Calculated properties

monoclinic Ga3LuNb12O36 (Cm, no. 8); r2SCANh; bandgap calculated with spin–orbit coupling (SOC) 3.96 eV; crystal density 5.43 g/cm^3; energy relative to competing phases 87 meV/atom
triclinic Cd8Ga7P8S8Sc (P1, no. 1); r2SCANh; bandgap calculated with spin–orbit coupling (SOC) 2.45 eV; crystal density 4.41 g/cm^3; energy relative to competing phases 74 meV/atom
tetragonal Al16AsBi7Se32 (I4, no. 79); HSEsol; bandgap calculated with spin–orbit coupling (SOC) 2.10 eV; crystal density 5.04 g/cm^3; energy relative to competing phases 7 meV/atom
triclinic Ag4F48Ta7V (P1, no. 1); hybrid DFT (HSE06); bandgap calculated with spin–orbit coupling (SOC) 3.19 eV